[DFT (r2SCAN)] CsTa(BO3)2 in R-3m: total magnetic moment per atom = 0.00 μ_B/atom